Computed values

With DFT (r2SCAN), we obtain for Ti₂Pt₂In in P4/mbm a DOS(EF) of 0.64 per eV per atom.
With DFT (r2SCAN), we obtain for Y₄Ga₂N in I4/mmm a formation energy per atom of -0.94 eV per atom.
With DFT (r2SCAN), we obtain for ScCu₆Zn₆ in Immm a Re εr at 633 nm wavelength of -16 and an imaginary part of the dielectric function at 633 nm of 13.
With DFT (r2SCAN), we obtain for Ca₈CuGa₂ in C2/m a DOS(EF) of 0.63 per eV per atom.
With DFT (r2SCAN), we obtain for Y₃O₂(SeO₃)₂Cl in Pnma a b-axis hole mass mh,b of 1.9 m0, a hole effective mass along a of 8.2 m0 and a c-axis hole mass mh,c of 13 m0.
Calculations on Ca₂Ni₄GaGe₃ in P4̄m2 with DFT (r2SCAN) yield an interband ε2 at 0.5 eV of 86, an interband ε2 at 0.75 eV of 45, an interband ε2 at 1 eV of 29, an interband ε2 at 1.25 eV of 21, an interband ε2 at 1.5 eV of 15 and an interband ε2 at 2 eV of 13.
With DFT (r2SCAN), we obtain for GaV₄Te₄Se₄ in F4̄3m an electron DOS mass mde of 2.2 m0, an effective density of states in the conduction band at 300 K of 8.1e+19 cm⁻³, an energy offset of the next same-spin conduction band of 0.00 eV, an energy of the opposite-spin conduction band minimum above the CBM of 0.10 eV, an effective mass (holes) of 2.3 m0 and a m*_DOS,h of 3.9 m0.
With DFT (r2SCAN), we obtain for RaLaZnAmO5 in Fmmm an average volume of radium atoms by Bader partitioning of 25.2 Å3, an average volume of lanthanum atoms by Bader partitioning of 17.4 Å3, an average volume of zinc atoms by Bader partitioning of 10.7 Å3, an average volume of americium atoms by Bader partitioning of 17.2 Å3 and an average volume of oxygen atoms by Bader partitioning of 13.4 Å3.
With r²SCAN+rVV10 shifted to the HSE06 gap, we obtain for C₂₄H₃₂Cl₄N₈O₂Pt in P1̄ a static index of refraction (electronic only) of 1.79, an ε∞ of 3.21, a n at 589 nm of 1.86, a double refraction at long wavelengths of 0.157, a birefringence at 589 nm of 0.210 and a V-number of 14.
Calculations on CaGa4Al in P6/mmm with DFT (r2SCAN) yield an unscreened Drude plasma frequency ħω_p of 7.63 eV, a minimum Drude plasma frequency over polarization directions of 5.16 eV, a lowest plasmon frequency of 13.60 eV, a negative of the ratio of the real to the imaginary part of the permittivity at 633 nm of 0.71, a solar absorptance αs (opaque) of 23 % and a visible light transmittance of a 10 nm film of 13 %.
With r²SCAN+rVV10, we obtain for Tl₂SrTe₂ in R3̄m a valence-band separation Ev1 − Ev2 of 1.06 eV.
Calculations on La₂Rh₃GaSi₄ in P4̄m2 with DFT (r2SCAN) yield a DOS(EF) of 0.51 per eV per atom.
Calculations on Y₂MnNiGe₄ in Amm2 with DFT (r2SCAN) yield a germanium 4s occupation number per atom of 1.4, a germanium 4s band centre (filled states only, Fermi level at zero) of -9.22 eV, a germanium 4p occupation number per atom of 3.0 and a germanium 4p band centre (filled states only, Fermi level at zero) of -3.56 eV.
With DFT (r2SCAN), we obtain for BaCu₂Sn₂ in C2/m an electric field gradient Vzz at Ba of -6.71 ×10²¹ V/m², a ηQ(Ba) of 0.43, a magnitude of CQ(Ba) of 38.3 MHz, a highest NQR transition frequency for Ba of 19.7 MHz, an electric field gradient Vzz at Cu of 3.44 ×10²¹ V/m² and a ηQ(Cu) of 0.22.
Calculations on MgCo₄P₁₂O₃₆ in P1 with r²SCAN+U yield a calculated band gap of the insulating spin channel of 6.14 eV.
With DFT (r2SCAN), we obtain for Mg₄RhAu₃ in P4/mmm a Re εr at 633 nm wavelength of -20 and an imaginary part of the dielectric function at 633 nm of 13.
With r²SCAN+rVV10, we obtain for Fr₂U₂S₅ in Cmce an atomic volume of 28.2 A^3/atom.
Calculations on Sr₂AgZn₃Si₄ in P4̄m2 with DFT (r2SCAN) yield a nearest-neighbour Zn–Si distance of 2.45 Å, a nearest-neighbour Ag–Si distance of 2.58 Å and a nearest-neighbour Sr–Si distance of 3.26 Å.
Calculations on Sr₆CaMn₄O₁₃ in P2₁ with r²SCAN+U yield a net spin moment of 0.00 Bohr magnetons per atom.
With DFT (r2SCAN), we obtain for MnFeRuGa in Cm an average net Bader charge per Mn atom of 0.56 e, an average net Bader charge per Fe atom of 0.17 e, an average net Bader charge per Ru atom of -0.86 e and an average net Bader charge per Ga atom of 0.13 e.
Calculations on ZrAgZn in P6₃/mmc with DFT (r2SCAN) yield a CIE 1976 lightness of 85, a CIELAB a* of 1, a CIELAB b* (+ yellow, − blue) of 3 and a chroma (C*ab) of 3.
With DFT (r2SCAN), we obtain for Co4AlS8 in F-43m a nearest-neighbour Co–S distance of 2.21 Å and a nearest-neighbour Al–S distance of 2.26 Å.
With DFT (r2SCAN), we obtain for vergasovaite (Cu₃MoO₅(SO₄)) an electron DOS mass mde of 7.4 m0, an effective density of states in the conduction band at 300 K of 5e+20 cm⁻³, an energy offset of the next same-spin conduction band of 0.00 eV, an effective mass (holes) of 3.1 m0, a m*_DOS,h of 6.3 m0 and a valence band effective density of states Nv at 300 K of 4e+20 cm⁻³.
Calculations on Ca₂Ni₅Zn₅ in Pmmm with DFT (r2SCAN) yield an interband ε2 at 0.5 eV of 54, an interband ε2 at 0.75 eV of 45, an interband ε2 at 1 eV of 40, an interband ε2 at 1.25 eV of 29, an interband ε2 at 1.5 eV of 20 and an interband ε2 at 2 eV of 12.
Calculations on BaAu₂Zn in R3̄m with DFT (r2SCAN) yield a width of the hyperbolic region of 0.00 eV and an average interband dielectric loss factor ε″ over the 800–2500 nm band of 27.
Calculations on MgAg₄Ga₄ in C2/m with DFT (r2SCAN) yield a bulk modulus K of 68 GPa.
With r²SCAN+rVV10, we obtain for La4RhSe2S in P2/m an elastic stiffness constant C11 of 93.5 GPa, an elastic stiffness constant C12 of 54.2 GPa, an elastic stiffness constant C13 of 48.6 GPa, an elastic stiffness constant C22 of 121 GPa, an elastic stiffness constant C23 of 59.5 GPa and an elastic stiffness constant C33 of 107 GPa.
Calculations on SrPdCuZn in R3m with DFT (r2SCAN) yield a ratio of absorption cross-section to particle volume for a small sphere suspended in water at wavelengths of 400 to 700 nm of 30 μm²/μm³ and a ratio of absorption cross-section to particle volume for a small sphere suspended in water at wavelengths of 700 to 1350 nm of 6.2 μm²/μm³.
Calculations on La₂ZnTi₂O₈ in P4̄m2 with DFT (r2SCAN) yield an in-plane (ab) electron effective mass of 0.63 m0.
Calculations on LaPtBi₂ in P4/nmm with r²SCAN+rVV10 yield an interband ε2 at 0.5 eV of 101, an interband ε2 at 0.75 eV of 53, an interband ε2 at 1 eV of 24, an interband ε2 at 1.25 eV of 19, an interband ε2 at 1.5 eV of 16 and an interband ε2 at 2 eV of 12.
With r²SCAN+U, we obtain for Ti3NbV2(PO4)6 in R3 a maximum sphere-projected spin moment of 2.33 Bohr magnetons.
With hybrid DFT (HSE06), we obtain for C₆H₇NO₅ in P1̄ a calculated smallest direct band-gap energy Eg,dir of 4.25 eV and a calculated band-gap energy (incl. SOC) of 4.23 eV.